{"compound": "amorphous SiO2 with 4.1 OH per nm²", "system": "reaction (O)2Hf(NEtMe)2* + H2O → (O)2Hf(NEtMe)(OH)* + HNEtMe (co-reactant's ligand exchange; following O-H* + Hf(NEtMe)4 → O-Hf(NEtMe)3* + HNEtMe and then O-H* + O-Hf(NEtMe)3* → (O)2Hf(NEtMe)2* + HNEtMe; the grafted Hf is bonded to two O of the surface), 1.45 nm² cell", "method": "HSE06-D3(BJ)//r²SCAN+rVV10", "remark": "r2SCAN+rVV10 missed its lab check on barriers; one patch of a glass that a learned potential made; the reference surface relaxed to a lower form", "activation barrier (from the adsorbed state) [eV]": 0.21, "transition-state energy (relative to the separated reactants) [eV]": -0.55, "reverse barrier (from the adsorbed products) [eV]": 0.74, "overall barrier (largest rise from any state to a later one, desorption included) [eV]": 1.11}
{"compound": "Ca/Si co-substituted wurtzite GaN with cation-site fractions of 25% Ca and 25% Si", "system": "stress-free, one quasi-random Ga24Ca12Si12N48 cell, single domain", "method": "LDA", "remark": "not checked against measurements", "elastic constant C11 [GPa]": 237, "elastic constant C12 [GPa]": 122, "elastic constant C13 [GPa]": 111, "elastic constant C33 [GPa]": 257, "elastic constant C44 [GPa]": 74}